DFT results

Q: What does r2SCAN+rVV10 give for CoSe (P-3m1)?
A: The conduction-band effective mass parallel to the ab plane is 2.4 m_0 and the m_e*[001] is 2.4 m_0.

Task: estimate the r2SCAN result for Rb3Ac3HfO8 (R-3m).
Answer: conduction-band effective mass parallel to the ab plane 0.52 m_0 and m_e*[001] 0.60 m_0

Task: estimate the r2SCAN+rVV10 result for Ba2PmInS5 (Cmc2_1).
Answer: electron effective mass m_e* along the a direction 0.22 m_0, m_e*[001] 0.39 m_0 and effective electron mass in the b direction 0.66 m_0

Task: estimate the r2SCAN+rVV10 result for RbTl2ScBr6 (R-3).
Answer: conduction-band effective mass parallel to the ab plane 4.2 m_0 and m_e*[001] 3.0 m_0

Q: What does r2SCAN give for CuSbS2 (Cc)?
A: The electron effective mass at 8° from c* is 0.45 m_0, the effective electron mass in the b direction is 0.92 m_0 and the effective mass of electrons at an angle of 8° to the crystallographic a axis is 3.5 m_0.

Q: What does r2SCAN give for ScNpZrO6 (P42nm)?
A: The conduction-band effective mass parallel to the ab plane is 8.8 m_0 and the m_e*[001] is 2.5 m_0.

Task: estimate the r2SCAN+U+rVV10 result for Cs6ZnCoO5 (Cm).
Answer: m_e* at 9° from [10−1] 0.51 m_0 and m_e* perpendicular to that axis 0.40 m_0

Task: estimate the r2SCAN result for RbErP2O7 (P2_1/c).
Answer: m_e* at 13° from [10−1] 0.51 m_0, effective electron mass in the b direction 0.53 m_0 and m_e* at 6° from [101] 0.56 m_0

Task: estimate the r2SCAN+rVV10 result for PbIn2Cl4 (Pbam).
Answer: m_e*[001] 0.30 m_0, electron effective mass m_e* along the a direction 1.1 m_0 and effective electron mass in the b direction 5.6 m_0

Task: estimate the r2SCAN+U+rVV10 result for PbFeBr5 (C2/c).
Answer: effective mass of electrons at an angle of 2° to the crystallographic a axis 11 m_0, effective electron mass in the b direction 16 m_0 and electron effective mass at 2° from c* 48 m_0

Task: estimate the r2SCAN result for Nd2Si2O7 (P21/c).
Answer: effective electron mass in the b direction 0.99 m_0, effective mass of conduction electrons along a direction inclined 22° to the reciprocal lattice vector a* 5.9 m_0 and conduction-band effective mass along the [10−1] axis 7.6 m_0

Q: What does r2SCAN give for CaZnSiO4·H2O (Cc)?
A: The electron effective mass at 2° from c* is 0.46 m_0, the effective mass of electrons at an angle of 2° to the crystallographic a axis is 0.49 m_0 and the effective electron mass in the b direction is 0.57 m_0.

Task: estimate the r2SCAN+rVV10 result for K2MgCl4 (I4/mmm).
Answer: conduction-band effective mass parallel to the ab plane 0.42 m_0 and m_e*[001] 0.45 m_0

Task: estimate the r2SCAN result for NaAlSe2 (C2/c).
Answer: electron effective mass at 2° from c* 0.28 m_0 and m_e* perpendicular to that axis 0.23 m_0

Q: What does r2SCAN+rVV10 give for γ-ZnCl2?
A: The conduction-band effective mass parallel to the ab plane is 0.37 m_0 and the m_e*[001] is 0.43 m_0.

Q: What does r2SCAN+rVV10 give for SrCuPuSe3 (Cmcm)?
A: The m_e*[001] is 2.6 m_0 and the electron effective mass m_e* along the a direction is 9.9 m_0.

Task: estimate the r2SCAN+rVV10 result for C22H18Cr2HgO10 (P-1).
Answer: effective electron mass at 3° to the c direction 3.8 m_0, conduction-band effective mass 9° off the ac-plane normal 13 m_0 and effective mass of electrons at an angle of 15° to the crystallographic a axis 33 m_0

Task: estimate the r2SCAN+rVV10 result for RbTlNpBr6 (P-31c).
Answer: conduction-band effective mass parallel to the ab plane 12 m_0 and m_e*[001] 20 m_0

Q: What does r2SCAN+U give for NiPdPuO6 (P-31c)?
A: The conduction-band effective mass parallel to the ab plane is 6.2 m_0 and the m_e*[001] is 50 m_0.

Q: What does r2SCAN give for YScS3 (Pnma)?
A: The effective electron mass in the b direction is 0.37 m_0, the m_e*[001] is 0.53 m_0 and the electron effective mass m_e* along the a direction is 0.57 m_0.

Q: What does r2SCAN+U give for CoMn3(PO4)4 (Pm)?
A: The electron effective mass m_e* along the a direction is 2.6 m_0 and the effective electron mass in the b direction is 3.6 m_0.

Task: estimate the r2SCAN+U result for CuCoAlO4 (P4_122).
Answer: conduction-band effective mass parallel to the ab plane 1.9 m_0 and m_e*[001] 44 m_0

Q: What does r2SCAN give for SrPa2PuO8 (I-4m2)?
A: The conduction-band effective mass parallel to the ab plane is 6.1 m_0 and the m_e*[001] is 5.1 m_0.

Task: estimate the r2SCAN+rVV10 result for BaCa2CdCl8 (P2/m).
Answer: effective electron mass in the b direction 0.62 m_0, m_e* at 21° from [10−1] 0.65 m_0 and m_e* at 20° from [101] 0.82 m_0

Task: estimate the r2SCAN+U result for Sr9Co2Mn5O21 (C2/c).
Answer: m_e* at 15° from [101] 29 m_0

Task: estimate the r2SCAN+rVV10 result for Ba3YAs3 (P2_1/c).
Answer: effective electron mass in the b direction 0.97 m_0, conduction-band effective mass normal to the (001) plane 1.7 m_0 and electron effective mass m_e* along the a direction 2.3 m_0

Q: What does r2SCAN give for K3Tb2YO6 (C2/m)?
A: The electron effective mass at 6° from c* is 0.68 m_0 and the m_e* perpendicular to that axis is 0.69 m_0.

Q: What does r2SCAN give for Au3O2(CO3)2 (P21/c)?
A: The effective electron mass in the b direction is 1.5 m_0, the m_e* at 26° from [101] is 4.8 m_0 and the m_e* at 17° from [10−1] is 21 m_0.

Task: estimate the r2SCAN+rVV10 result for Li2BaGeTeSe3 (Cm).
Answer: effective mass of electrons at an angle of 4° to the crystallographic a axis 0.33 m_0, effective electron mass in the b direction 0.42 m_0 and electron effective mass at 4° from c* 0.43 m_0

Q: What does r2SCAN+rVV10 give for C10H26IKN2O6 (P-1)?
A: The effective electron mass along a direction 6° from [010] is 1.8 m_0, the effective electron mass at 16° to the c direction is 6.8 m_0 and the effective mass of conduction electrons along a direction inclined 16° to the reciprocal lattice vector a* is 15 m_0.

Task: estimate the r2SCAN result for TlY2F7 (Cmmm).
Answer: electron effective mass m_e* along the a direction 0.84 m_0, m_e*[001] 0.96 m_0 and effective electron mass in the b direction 2.3 m_0

Q: What does r2SCAN+U give for NiMn(PO4)2 (P2_1/m)?
A: The effective electron mass in the b direction is 0.96 m_0 and the electron effective mass m_e* along the a direction is 7.0 m_0.